Relaxed structures from a DFT study of CO adsorbed on Ge(100)-(2×1), with one SH and one H on each dimer, and every SH on the same side of the row

They can include metastable forms and reference structures, such as a clean host or a free molecule. Learned potentials proposed many of the starting structures, and made any amorphous part.

A slab (CGe56H24OS4), relaxed in r2SCAN+rVV10 with the first 32 atoms held:
86
Lattice="11.3135 0 0 0 11.3135 0 0 0 29" pbc="T T F"
H 3.677 0.849 5.008
H 9.332 0.846 5.002
H 4.809 1.98 5.006
H 10.468 1.982 5.001
H 0.847 3.673 5.001
H 6.505 3.678 5.008
H 1.982 4.81 5.002
H 7.637 4.81 5.006
H 3.675 6.502 5
H 9.333 6.506 5.008
H 4.812 7.638 5.001
H 10.465 7.64 5.005
H 0.85 9.334 5.009
H 6.503 9.33 5.001
H 1.98 10.467 5.006
H 7.641 10.466 5
Ge 2.828 0 5.938
Ge 8.485 0 5.938
Ge 0 2.828 5.938
Ge 5.657 2.828 5.938
Ge 2.828 5.657 5.938
Ge 8.485 5.657 5.938
Ge 0 8.485 5.938
Ge 5.657 8.485 5.938
Ge 1.414 1.414 7.353
Ge 7.071 1.414 7.353
Ge 4.243 4.243 7.353
Ge 9.899 4.243 7.353
Ge 1.414 7.071 7.353
Ge 7.071 7.071 7.353
Ge 4.243 9.899 7.353
Ge 9.899 9.899 7.353
Ge 11.293 0.021 8.762
Ge 2.807 2.849 8.761
Ge 8.508 2.807 8.756
Ge 0.023 5.634 8.757
Ge 5.635 5.68 8.761
Ge 2.848 8.466 8.757
Ge 8.462 8.507 8.76
Ge 5.676 11.293 8.757
Ge 4.242 1.412 10.09
Ge 7.074 4.241 10.084
Ge 9.902 7.07 10.083
Ge 1.419 9.901 10.092
Ge 9.899 1.417 10.253
Ge 1.413 4.242 10.253
Ge 4.237 7.074 10.251
Ge 7.066 9.899 10.251
Ge 5.665 2.823 11.449
Ge 8.497 5.648 11.447
Ge 0.008 8.477 11.449
Ge 2.84 11.305 11.464
Ge 8.476 0.005 11.704
Ge 11.312 2.832 11.714
Ge 2.821 5.664 11.71
Ge 5.644 8.493 11.712
Ge 1.496 1.339 12.999
Ge 6.987 1.485 13.013
Ge 4.318 4.167 12.986
Ge 9.828 4.325 13.019
Ge 7.148 6.996 12.979
Ge 1.332 7.149 13.021
Ge 9.975 9.827 12.979
Ge 4.167 9.978 13.038
Ge 6.216 5.106 14.233
Ge 9.012 7.962 14.237
Ge 5.13 0.536 14.29
Ge 3.353 2.316 14.264
Ge 7.977 3.333 14.267
Ge 10.787 6.184 14.288
Ge 2.292 9.011 14.281
Ge 0.52 10.791 14.254
H 5.514 0.193 15.735
H 8.314 2.994 15.726
H 11.14 5.83 15.74
H 2.633 8.645 15.734
H 5.056 6.641 16.183
S 11.27 0.207 16.294
S 2.668 2.951 16.297
S 8.409 8.716 16.266
S 5.82 5.557 16.413
H 3.71 3.793 16.48
H 7.825 7.558 16.641
H 10.65 10.378 16.65
C 5.084 9.075 17.44
O 5.32 9.778 18.287

A slab (CGe56H24OS4), relaxed in r2SCAN+rVV10 with the first 32 atoms held:
86
Lattice="11.3135 0 0 0 11.3135 0 0 0 29" pbc="T T F"
H 3.677 0.849 5.008
H 9.332 0.846 5.002
H 4.809 1.98 5.006
H 10.468 1.982 5.001
H 0.847 3.673 5.001
H 6.505 3.678 5.008
H 1.982 4.81 5.002
H 7.637 4.81 5.006
H 3.675 6.502 5
H 9.333 6.506 5.008
H 4.812 7.638 5.001
H 10.465 7.64 5.005
H 0.85 9.334 5.009
H 6.503 9.33 5.001
H 1.98 10.467 5.006
H 7.641 10.466 5
Ge 2.828 0 5.938
Ge 8.485 0 5.938
Ge 0 2.828 5.938
Ge 5.657 2.828 5.938
Ge 2.828 5.657 5.938
Ge 8.485 5.657 5.938
Ge 0 8.485 5.938
Ge 5.657 8.485 5.938
Ge 1.414 1.414 7.353
Ge 7.071 1.414 7.353
Ge 4.243 4.243 7.353
Ge 9.899 4.243 7.353
Ge 1.414 7.071 7.353
Ge 7.071 7.071 7.353
Ge 4.243 9.899 7.353
Ge 9.899 9.899 7.353
Ge 11.292 0.021 8.762
Ge 8.508 2.806 8.756
Ge 2.807 2.851 8.76
Ge 0.022 5.635 8.757
Ge 5.634 5.679 8.761
Ge 2.848 8.466 8.757
Ge 8.464 8.507 8.76
Ge 5.677 11.293 8.757
Ge 4.242 1.414 10.087
Ge 7.072 4.24 10.084
Ge 9.904 7.071 10.086
Ge 1.416 9.899 10.092
Ge 7.068 9.9 10.25
Ge 9.898 1.417 10.253
Ge 1.414 4.244 10.254
Ge 4.236 7.074 10.252
Ge 8.493 5.649 11.445
Ge 5.666 2.819 11.451
Ge 0.012 8.473 11.456
Ge 2.836 11.31 11.457
Ge 8.477 0.005 11.706
Ge 11.311 2.834 11.713
Ge 2.821 5.665 11.715
Ge 5.645 8.493 11.707
Ge 1.492 1.34 12.999
Ge 6.988 1.483 13.019
Ge 4.315 4.162 12.986
Ge 9.826 4.326 13.014
Ge 7.143 6.995 12.978
Ge 1.336 7.149 13.036
Ge 9.975 9.824 12.98
Ge 4.166 9.983 13.023
Ge 6.211 5.101 14.232
Ge 9.002 7.966 14.239
Ge 5.131 0.527 14.292
Ge 3.356 2.306 14.262
Ge 7.979 3.336 14.266
Ge 10.777 6.186 14.287
Ge 2.301 9.021 14.281
Ge 0.518 10.791 14.255
H 5.496 0.167 15.738
H 8.318 3 15.726
H 11.111 5.814 15.738
H 2.667 8.678 15.733
H 4.797 6.389 16.202
S 11.264 0.206 16.294
S 2.681 2.935 16.302
S 8.382 8.731 16.256
S 5.807 5.525 16.416
H 3.775 3.701 16.515
H 7.741 7.597 16.611
H 10.618 10.388 16.64
C 2.254 6.284 17.459
O 1.466 6.152 18.251

A slab (CGe56H24OS4), relaxed in r2SCAN+rVV10 with the first 32 atoms held:
86
Lattice="11.3135 0 0 0 11.3135 0 0 0 29" pbc="T T F"
H 3.677 0.849 5.008
H 9.332 0.846 5.002
H 4.809 1.98 5.006
H 10.468 1.982 5.001
H 0.847 3.673 5.001
H 6.505 3.678 5.008
H 1.982 4.81 5.002
H 7.637 4.81 5.006
H 3.675 6.502 5
H 9.333 6.506 5.008
H 4.812 7.638 5.001
H 10.465 7.64 5.005
H 0.85 9.334 5.009
H 6.503 9.33 5.001
H 1.98 10.467 5.006
H 7.641 10.466 5
Ge 2.828 0 5.938
Ge 8.485 0 5.938
Ge 0 2.828 5.938
Ge 5.657 2.828 5.938
Ge 2.828 5.657 5.938
Ge 8.485 5.657 5.938
Ge 0 8.485 5.938
Ge 5.657 8.485 5.938
Ge 1.414 1.414 7.353
Ge 7.071 1.414 7.353
Ge 4.243 4.243 7.353
Ge 9.899 4.243 7.353
Ge 1.414 7.071 7.353
Ge 7.071 7.071 7.353
Ge 4.243 9.899 7.353
Ge 9.899 9.899 7.353
Ge 11.291 0.02 8.763
Ge 8.508 2.805 8.755
Ge 2.806 2.853 8.76
Ge 0.022 5.636 8.757
Ge 5.632 5.68 8.761
Ge 2.846 8.467 8.757
Ge 8.465 8.507 8.762
Ge 5.678 11.293 8.756
Ge 4.243 1.415 10.083
Ge 7.071 4.238 10.079
Ge 9.906 7.073 10.088
Ge 1.414 9.897 10.094
Ge 9.897 1.416 10.255
Ge 1.411 4.247 10.255
Ge 4.234 7.076 10.252
Ge 7.069 9.902 10.251
Ge 5.667 2.819 11.448
Ge 8.492 5.646 11.438
Ge 0.012 8.473 11.467
Ge 2.837 11.311 11.45
Ge 8.477 0.006 11.713
Ge 11.309 2.834 11.712
Ge 2.815 5.671 11.718
Ge 5.644 8.497 11.705
Ge 1.494 1.339 12.988
Ge 6.985 1.486 13.023
Ge 4.313 4.164 12.977
Ge 9.823 4.329 13.01
Ge 7.146 6.996 12.966
Ge 9.975 9.822 12.992
Ge 4.163 9.987 13.018
Ge 1.333 7.151 13.054
Ge 6.207 5.109 14.221
Ge 8.992 7.962 14.248
Ge 5.123 0.531 14.291
Ge 3.349 2.314 14.256
Ge 7.975 3.341 14.268
Ge 10.772 6.177 14.302
Ge 2.307 9.03 14.293
Ge 0.514 10.805 14.262
H 5.486 0.168 15.737
H 8.315 3.011 15.729
H 11.109 5.753 15.737
H 2.734 8.68 15.728
H 4.857 6.524 16.136
S 8.265 8.744 16.225
S 11.202 0.314 16.251
S 2.637 2.957 16.278
S 5.769 5.569 16.396
H 3.717 3.736 16.507
H 10.357 10.617 16.531
H 7.602 7.614 16.556
C 0.24 8.235 17.036
O 0.374 8.011 18.132

A slab (CGe56H24OS4), relaxed in r2SCAN+rVV10 with the first 32 atoms held:
86
Lattice="11.3135 0 0 0 11.3135 0 0 0 29" pbc="T T F"
H 3.677 0.849 5.008
H 9.332 0.846 5.002
H 4.809 1.98 5.006
H 10.468 1.982 5.001
H 0.847 3.673 5.001
H 6.505 3.678 5.008
H 1.982 4.81 5.002
H 7.637 4.81 5.006
H 3.675 6.502 5
H 9.333 6.506 5.008
H 4.812 7.638 5.001
H 10.465 7.64 5.005
H 0.85 9.334 5.009
H 6.503 9.33 5.001
H 1.98 10.467 5.006
H 7.641 10.466 5
Ge 2.828 0 5.938
Ge 8.485 0 5.938
Ge 0 2.828 5.938
Ge 5.657 2.828 5.938
Ge 2.828 5.657 5.938
Ge 8.485 5.657 5.938
Ge 0 8.485 5.938
Ge 5.657 8.485 5.938
Ge 1.414 1.414 7.353
Ge 7.071 1.414 7.353
Ge 4.243 4.243 7.353
Ge 9.899 4.243 7.353
Ge 1.414 7.071 7.353
Ge 7.071 7.071 7.353
Ge 4.243 9.899 7.353
Ge 9.899 9.899 7.353
Ge 11.292 0.021 8.763
Ge 8.508 2.806 8.756
Ge 2.807 2.85 8.761
Ge 0.023 5.634 8.757
Ge 5.634 5.679 8.761
Ge 2.848 8.466 8.757
Ge 8.464 8.507 8.761
Ge 5.677 11.293 8.757
Ge 4.243 1.413 10.088
Ge 7.073 4.239 10.083
Ge 9.904 7.071 10.084
Ge 1.417 9.9 10.091
Ge 9.898 1.416 10.254
Ge 1.413 4.243 10.254
Ge 4.237 7.074 10.251
Ge 7.068 9.901 10.251
Ge 8.495 5.647 11.444
Ge 5.667 2.819 11.45
Ge 0.011 8.475 11.453
Ge 2.837 11.308 11.458
Ge 8.477 0.006 11.71
Ge 11.31 2.832 11.715
Ge 2.82 5.665 11.711
Ge 5.645 8.495 11.708
Ge 1.494 1.337 12.998
Ge 6.986 1.484 13.023
Ge 4.316 4.163 12.982
Ge 9.825 4.325 13.016
Ge 7.147 6.996 12.975
Ge 1.335 7.149 13.029
Ge 9.978 9.824 12.981
Ge 4.166 9.983 13.027
Ge 6.209 5.107 14.228
Ge 9.008 7.963 14.24
Ge 5.126 0.53 14.296
Ge 3.351 2.313 14.263
Ge 7.975 3.337 14.272
Ge 10.784 6.181 14.288
Ge 2.303 9.015 14.284
Ge 0.521 10.79 14.259
H 5.494 0.168 15.741
H 8.316 3.003 15.731
H 11.136 5.802 15.733
H 2.677 8.652 15.73
H 4.924 6.568 16.153
S 8.378 8.747 16.248
S 11.253 0.223 16.287
S 2.652 2.96 16.288
S 5.789 5.568 16.405
H 3.712 3.775 16.488
H 10.601 10.409 16.635
H 7.813 7.59 16.651
O 0.553 8.033 17.852
C 11.031 7.435 18.314

A slab (CGe56H24OS4), relaxed in r2SCAN+rVV10 with the first 32 atoms held:
86
Lattice="11.3135 0 0 0 11.3135 0 0 0 29" pbc="T T F"
H 3.677 0.849 5.008
H 9.332 0.846 5.002
H 4.809 1.98 5.006
H 10.468 1.982 5.001
H 0.847 3.673 5.001
H 6.505 3.678 5.008
H 1.982 4.81 5.002
H 7.637 4.81 5.006
H 3.675 6.502 5
H 9.333 6.506 5.008
H 4.812 7.638 5.001
H 10.465 7.64 5.005
H 0.85 9.334 5.009
H 6.503 9.33 5.001
H 1.98 10.467 5.006
H 7.641 10.466 5
Ge 2.828 0 5.938
Ge 8.485 0 5.938
Ge 0 2.828 5.938
Ge 5.657 2.828 5.938
Ge 2.828 5.657 5.938
Ge 8.485 5.657 5.938
Ge 0 8.485 5.938
Ge 5.657 8.485 5.938
Ge 1.414 1.414 7.353
Ge 7.071 1.414 7.353
Ge 4.243 4.243 7.353
Ge 9.899 4.243 7.353
Ge 1.414 7.071 7.353
Ge 7.071 7.071 7.353
Ge 4.243 9.899 7.353
Ge 9.899 9.899 7.353
Ge 11.296 0.009 8.761
Ge 2.808 2.849 8.76
Ge 8.502 2.818 8.758
Ge 0.027 5.629 8.755
Ge 5.647 5.675 8.762
Ge 2.839 8.469 8.758
Ge 8.457 8.512 8.76
Ge 5.676 11.293 8.758
Ge 4.242 1.412 10.09
Ge 7.087 4.255 10.117
Ge 9.9 7.068 10.07
Ge 1.404 9.884 10.117
Ge 9.896 1.415 10.223
Ge 4.243 7.076 10.226
Ge 1.417 4.241 10.255
Ge 7.061 9.902 10.256
Ge 5.663 2.823 11.458
Ge 8.521 5.683 11.483
Ge 11.292 8.444 11.479
Ge 2.834 11.305 11.462
Ge 8.476 0.028 11.687
Ge 11.308 2.807 11.688
Ge 2.846 5.671 11.688
Ge 5.626 8.489 11.701
Ge 1.486 1.333 12.996
Ge 6.986 1.486 13.022
Ge 4.319 4.175 12.992
Ge 9.841 4.293 13
Ge 7.126 7.013 12.99
Ge 1.363 7.138 13.011
Ge 9.957 9.845 12.965
Ge 4.157 9.978 13.034
Ge 6.213 5.11 14.25
Ge 5.115 0.539 14.283
Ge 3.345 2.314 14.253
Ge 7.98 3.336 14.271
Ge 2.282 9.021 14.288
Ge 0.491 10.798 14.262
Ge 11.189 5.778 14.395
Ge 8.689 8.297 14.37
C 9.928 7.016 15.402
H 0.658 4.991 15.455
H 5.449 0.215 15.743
H 8.332 2.997 15.726
H 2.642 8.645 15.734
S 7.671 9.411 16.028
H 4.991 6.575 16.196
S 11.16 0.16 16.294
S 2.699 2.847 16.327
H 10.027 10.736 16.288
S 5.819 5.538 16.423
H 3.778 3.626 16.556
O 9.88 7.007 16.599
H 8.177 8.528 16.921

A slab (CGe56H24OS4), relaxed in r2SCAN+rVV10 with the first 32 atoms held:
86
Lattice="11.3135 0 0 0 11.3135 0 0 0 29" pbc="T T F"
H 3.677 0.849 5.008
H 9.332 0.846 5.002
H 4.809 1.98 5.006
H 10.468 1.982 5.001
H 0.847 3.673 5.001
H 6.505 3.678 5.008
H 1.982 4.81 5.002
H 7.637 4.81 5.006
H 3.675 6.502 5
H 9.333 6.506 5.008
H 4.812 7.638 5.001
H 10.465 7.64 5.005
H 0.85 9.334 5.009
H 6.503 9.33 5.001
H 1.98 10.467 5.006
H 7.641 10.466 5
Ge 2.828 0 5.938
Ge 8.485 0 5.938
Ge 0 2.828 5.938
Ge 5.657 2.828 5.938
Ge 2.828 5.657 5.938
Ge 8.485 5.657 5.938
Ge 0 8.485 5.938
Ge 5.657 8.485 5.938
Ge 1.414 1.414 7.353
Ge 7.071 1.414 7.353
Ge 4.243 4.243 7.353
Ge 9.899 4.243 7.353
Ge 1.414 7.071 7.353
Ge 7.071 7.071 7.353
Ge 4.243 9.899 7.353
Ge 9.899 9.899 7.353
Ge 11.292 0.02 8.761
Ge 2.82 2.845 8.761
Ge 8.512 2.802 8.756
Ge 0.009 5.64 8.758
Ge 5.63 5.685 8.76
Ge 2.848 8.466 8.757
Ge 8.467 8.495 8.763
Ge 5.674 11.302 8.756
Ge 4.26 1.425 10.114
Ge 7.075 4.244 10.072
Ge 9.887 7.056 10.118
Ge 1.417 9.9 10.091
Ge 1.413 4.244 10.222
Ge 7.065 9.899 10.226
Ge 9.899 1.411 10.255
Ge 4.237 7.08 10.255
Ge 5.7 2.847 11.477
Ge 8.461 5.623 11.486
Ge 0.007 8.479 11.459
Ge 2.84 11.308 11.46
Ge 0.021 2.833 11.686
Ge 2.798 5.665 11.687
Ge 5.649 8.516 11.698
Ge 8.469 11.297 11.691
Ge 1.498 1.343 12.991
Ge 7 1.464 13.016
Ge 4.29 4.175 12.959
Ge 9.854 4.304 13.001
Ge 7.126 7.02 12.986
Ge 1.337 7.15 13.026
Ge 9.97 9.826 12.99
Ge 4.168 9.987 13.033
Ge 9.019 7.951 14.247
Ge 0.529 10.793 14.249
Ge 5.123 0.54 14.298
Ge 3.347 2.329 14.265
Ge 10.793 6.17 14.281
Ge 2.297 9.019 14.279
Ge 8.365 2.955 14.392
Ge 5.838 5.447 14.355
C 7.166 4.259 15.386
H 9.151 2.185 15.462
H 5.498 0.18 15.741
H 11.134 5.816 15.735
H 2.617 8.691 15.741
S 4.747 6.466 16.03
H 3.357 4.167 16.236
S 0.068 0.171 16.326
S 2.688 2.994 16.298
S 8.513 8.698 16.302
O 7.249 4.391 16.576
H 10.848 10.308 16.71
H 8.086 7.508 16.764
H 5.579 5.875 16.919

A slab (CGe56H24OS4), relaxed in r2SCAN+rVV10 with the first 32 atoms held:
86
Lattice="11.3135 0 0 0 11.3135 0 0 0 29" pbc="T T F"
H 3.677 0.849 5.008
H 9.332 0.846 5.002
H 4.809 1.98 5.006
H 10.468 1.982 5.001
H 0.847 3.673 5.001
H 6.505 3.678 5.008
H 1.982 4.81 5.002
H 7.637 4.81 5.006
H 3.675 6.502 5
H 9.333 6.506 5.008
H 4.812 7.638 5.001
H 10.465 7.64 5.005
H 0.85 9.334 5.009
H 6.503 9.33 5.001
H 1.98 10.467 5.006
H 7.641 10.466 5
Ge 2.828 0 5.938
Ge 8.485 0 5.938
Ge 0 2.828 5.938
Ge 5.657 2.828 5.938
Ge 2.828 5.657 5.938
Ge 8.485 5.657 5.938
Ge 0 8.485 5.938
Ge 5.657 8.485 5.938
Ge 1.414 1.414 7.353
Ge 7.071 1.414 7.353
Ge 4.243 4.243 7.353
Ge 9.899 4.243 7.353
Ge 1.414 7.071 7.353
Ge 7.071 7.071 7.353
Ge 4.243 9.899 7.353
Ge 9.899 9.899 7.353
Ge 11.304 0.017 8.761
Ge 8.496 2.811 8.757
Ge 2.801 2.856 8.762
Ge 0.021 5.636 8.757
Ge 5.639 5.666 8.761
Ge 2.845 8.474 8.757
Ge 8.464 8.507 8.762
Ge 5.681 11.289 8.755
Ge 4.244 1.413 10.075
Ge 7.058 4.225 10.115
Ge 9.902 7.069 10.087
Ge 1.432 9.912 10.115
Ge 9.901 1.419 10.225
Ge 4.237 7.069 10.225
Ge 1.407 4.25 10.259
Ge 7.069 9.902 10.253
Ge 2.864 0.024 11.485
Ge 5.634 2.792 11.485
Ge 8.49 5.648 11.454
Ge 0.009 8.48 11.455
Ge 8.499 0.015 11.686
Ge 11.287 2.831 11.698
Ge 2.825 5.683 11.698
Ge 5.642 8.472 11.684
Ge 1.47 1.353 12.985
Ge 7.025 1.486 13.012
Ge 4.303 4.186 12.983
Ge 9.806 4.311 13.025
Ge 7.136 6.995 12.98
Ge 1.346 7.163 13.026
Ge 9.976 9.834 12.982
Ge 4.171 9.946 13.011
Ge 9.026 7.944 14.225
Ge 7.943 3.363 14.3
Ge 6.16 5.148 14.259
Ge 10.793 6.177 14.258
Ge 2.295 9.026 14.3
Ge 0.511 10.808 14.262
Ge 5.531 0.125 14.387
Ge 3.021 2.636 14.377
C 4.285 1.373 15.407
H 6.317 10.651 15.451
H 8.309 2.994 15.744
H 11.087 5.882 15.736
H 2.666 8.661 15.743
S 1.951 3.71 16.015
S 11.193 0.233 16.275
S 5.418 5.791 16.267
S 8.519 8.45 16.381
H 6.483 6.59 16.497
H 10.405 10.475 16.514
O 4.268 1.391 16.603
H 2.66 3.011 16.931
H 9.389 7.561 16.892
